Computed values

Compound; Symmetry; Case; Functional; Remark; Highest zone-center phonon frequency [cm-1]
WRh; #51; -; r2SCAN; without LO-TO splitting; 221
ordered Sn0.4Ge0.6S0.4Te0.6; #8; +1% uniaxial deformation along [100]; PBEsol; without LO-TO splitting; 233
CsTlGeCl5Br; #44; -; r2SCAN; without LO-TO splitting; 300
SrCa4Mg; #123; -; SevenNet-0 (machine-learned potential); without LO-TO splitting; 168
Li3PS4; #215; -; PBEsol; without LO-TO splitting; 528
Zn4SSeTe2; R3m; -; PBEsol; without LO-TO splitting; 303
BaMg2Au; Cmcm; -; r2SCAN; without LO-TO splitting; 238
NaBeAs; #187; constrained to the NaBeP lattice; r2SCAN; without LO-TO splitting; 681
K2NaSb; F-43m; -; PBEsol; without LO-TO splitting; 133
ZrSn2Se4Te2; P3m1; -; rVV10; without LO-TO splitting; 222
Ag6P2O6SeS; R3; -; r2SCAN; without LO-TO splitting; 1057
TiPtPd2; #123; -; r2SCAN; without LO-TO splitting; 212
Ti3Si; Pm-3n; -; HISS; without LO-TO splitting; 396
ScTiN2; #166; -; PET-MAD-S 1.6 (machine-learned potential); without LO-TO splitting; 621
Ni5Pb; #155; -; PBEsol; without LO-TO splitting; 260
SrMn2As2; #164; -; HSE06; "not the ground state; doubtful: it relaxed to a cell whose proportions differ from the given one's by over 8%; without LO-TO splitting"; 199
YCN2F; Cmcm; -; r2SCAN; without LO-TO splitting; 2135
ZnLi3; Pm-3m; -; PET-OMAD-S (machine-learned potential); without LO-TO splitting; 400
Nb5Zn; #65; -; r2SCAN; without LO-TO splitting; 233
RbTlSn2Cl6; #146; constrained to the RbTlPb2Cl6 lattice; r2SCAN; without LO-TO splitting; 263
NaScGeBr3Cl3; P1; -; PBEsol; without LO-TO splitting; 287
In5AlAs6; #156; under uniaxial strain of -2.25% in the [1-100] direction, other dimensions fixed; PBEsol; without LO-TO splitting; 351
AuSbSn; F-43m; -; r2SCAN; without LO-TO splitting; 90
spinel Ni2GeO4; -; +2% biaxial strain parallel to (001); r2SCAN; without LO-TO splitting; 719